| Crystal | Symmetry | Method | Result |
|---|---|---|---|
| Zr3Ta2C5 | R-3m, no. 166 | r2SCAN | modulus of rigidity 204.1 GPa; modulus of elasticity in tension 490 GPa |
| ordered Hg0.5Zn0.5SiP2 | I-4, no. 82 | HSE06 | calculated band-gap energy 2.21 eV |